Simulation summary

beta-Si3N4 (space group P63/m), interstitial Rh, net spin 1 μB at charge -2 and 0 μB at charge -3
functional: hybrid DFT (HSE06)
remark: one charge is never the lowest (negative U); the same atoms are lower as another defect
(2-/3-) thermodynamic transition level above the valence band edge: 4.36 eV
(2-/3-) thermodynamic transition level below the conduction band edge: 1.41 eV